DFT results

## rhombohedral Na$_{4}$LiI$_{5}$ in R$\bar{3}$m, neutral I vacancy (site 3 of 3), 30 atoms per supercell
DD-r2SCANH results
remark: doubtful: the moment doesn't fit the electron count, so bands are partly filled on this k-mesh
computed maximum gap around the Fermi energy: 3.624 eV
computed electronic gap between occupied and empty levels: 0.000 eV
total spin moment m$_{s}$ of the cell: 0.500 μB
maximum atom-resolved spin moment: 0.011 μB

## hexagonal Y$_{3}$Au$_{2}$Al$_{3}$ in P$\bar{6}$2m
PBEsol+SOC results
N(E) within ~0.4 eV of E$_{F}$: 0.618 states/eV per atom

## cubic BaSrZrTiO$_{6}$ in F$\bar{4}$3m
LAK results
formation energy per atom: -3.56 eV/atom

## PdAuCuSn4 in P2/m
HSE12s results
N(E) within ~0.4 eV of E$_{F}$: 0.323 states/eV per atom

## tetragonal Fe$_{2}$Co in I4/mmm
PBEsol results
formation energy per atom: -0.02 eV/atom

## rock-salt PuTe
HSEsol results
maximum atom-resolved spin moment: 5.309 μB

## orthorhombic CeCoSi$_{2}$ in Cmcm, substitutional Al on the Si site (3-fold site), on 1 of 16 sublattice sites
PBEsol results
energy of substitution: 1.03 eV

## rhombohedral V$_{2}$Mn$_{3}$CoSi$_{2}$ in R3m, substitutional Ga on the Co site, on 1 of 4 sublattice sites
r2SCAN results
N(E) within ~0.4 eV of E$_{F}$: 0.385 states/eV per atom

## tetragonal FrLiWO$_{4}$ in I$\bar{4}$, neutral W vacancy, 28 atoms per supercell
PBEsol+SOC results
remark: doubtful: the cell's symmetry or starting geometry may have kept it from a lower structure
total spin moment m$_{s}$ of the cell: 5.998 μB
maximum atom-resolved spin moment: 1.218 μB

## rhombohedral Sc$_{4}$Zn$_{3}$Al(11$\bar{2}$0) surface in R$\bar{3}$m, 11.7 Å thin film
PBEsol results
workfunction: 3.93 eV

## monoclinic Li$_{5}$CuO$_{4}$(100) surface in C2/m, 6.7 Å thin film
PBEsol results
ionisation energy: 5.52 eV

## Hf2Ta3 in C2/m
HSE06 results
remark: doubtful: it includes the strain energy of another functional's geometry
formation energy per atom: 0.13 eV/atom